Calculated properties

Cs<sub>8</sub>S<sub>2</sub>TeSe (C2/m) by B3PW91 (remark: doubtful: it includes the strain energy of another functional's geometry) → ΔE<sub>mix</sub> vs. R-3m Cs<sub>4</sub>SSe and R-3m Cs<sub>4</sub>STe 1.553 meV per atom